First-principles data

rhodium metal, point defect Al<sub>Rh</sub>, 1 in 27 by hybrid DFT (HSE06) => energy of substitution -2.36 eV